Calculated properties

glassy SiO2, one N2 molecule, diffusion bottleneck of a single cell, in an Si9O9 ring, centered 2.58 Å from the closest atom of the guest-free glass, closest contact d(N–O) = 2.75 Å | r²SCAN+rVV10 (remark: a learned potential made the glass) | length of the hop over the barrier 4.9 Å | largest net move of an atom of the glass in the hop over the barrier 0.2 Å | barrier of that single hop from its shallower side (at coarser settings) 0.01 eV | barrier of that single hop from its deeper side (at coarser settings) 0.29 eV